Calculated properties

r2SCAN+rVV10 run on a 3-atom Re cluster on hydroxylated monoclinic HfO2(-111), with 2.3 terminal OH and 2.3 bridging OH per nm², lowest form found, including any reaction with the surface (remark: this method missed its lab check; may include a change of the surface itself; it reacts with the surface, and a lower structure may well be missing) finished: island binding energy per atom with respect to well-separated adatoms (> 0 if bound) = 2.57 eV
RPBE run on a 4-atom Re cluster on bare NiAl(110), lowest form found, unreacted with the surface (remark: the same calculation in r2SCAN+rVV10 missed its lab check) finished: island binding energy per atom with respect to well-separated adatoms (> 0 if bound) = 1.72 eV, detachment energy of one atom to an isolated adatom = 3.10 eV, excess energy per atom relative to the bulk metal = 1.97 eV, binding energy per atom relative to free atoms (positive = bound) = 5.07 eV, fragmentation energy into adsorbed clusters of 2 and 2 atoms = 3.70 eV
r2SCAN+rVV10 run on a 6-atom Zn cluster on a free monolayer of MoS2, with one top S in 16 missing, lowest form found, unreacted with the surface (remark: this method missed its lab check; each separated part has a vacancy of its own; a larger cell may hold a lower, longer shape) finished: island binding energy per atom with respect to well-separated adatoms (> 0 if bound) = -0.14 eV, detachment energy of one atom to an isolated adatom = -0.23 eV, fragmentation energy into adsorbed clusters of 4 and 2 atoms = -0.27 eV, fragmentation energy into adsorbed clusters of 3 and 3 atoms = -0.39 eV
rev-vdW-DF2 run on Rh_3/InP(110) (clean surface), lowest-energy structure found, surface reactions included (remark: the same calculation in r2SCAN+rVV10 missed its lab check; an atom lies within the surface; it reacts with the surface, and a lower structure may well be missing) finished: island binding energy per atom with respect to well-separated adatoms (> 0 if bound) = 0.55 eV, excess energy per atom relative to the bulk metal = 0.09 eV
DFT (PBEsol) run on Re_5 on clean rutile TiO2(110), most favorable adsorption geometry found, cluster unreacted with the surface (remark: the same calculation in r2SCAN+rVV10 missed its lab check; rests on an intact structure that is metastable against reacting with the surface; depends on the slab's thickness) finished: island binding energy per atom with respect to well-separated adatoms (> 0 if bound) = 2.45 eV, detachment energy of one atom to an isolated adatom = 3.45 eV
HSE06+D3(BJ)//r2SCAN+rVV10 run on Bi_4 on single-layer MoSe2, most favorable adsorption geometry found, cluster unreacted with the surface (remark: the same calculation in r2SCAN+rVV10 missed its lab check) finished: island binding energy per atom with respect to well-separated adatoms (> 0 if bound) = 1.82 eV, binding energy per atom relative to free atoms (positive = bound) = 2.41 eV, fragmentation energy into adsorbed clusters of 2 and 2 atoms = 3.20 eV
r2SCAN+rVV10 run on a 2-atom Sn cluster on α-cristobalite SiO2(101) with 2.4 OSiMe3 and 2.4 OH per nm², lowest form found, unreacted with the surface (remark: this method missed its lab check; an atom lies within the surface; may include a change of the surface itself; includes the cost of raising sunken adatoms to the surface) finished: island binding energy per atom with respect to well-separated adatoms (> 0 if bound) = 0.88 eV, detachment energy of one atom to an isolated adatom = 1.76 eV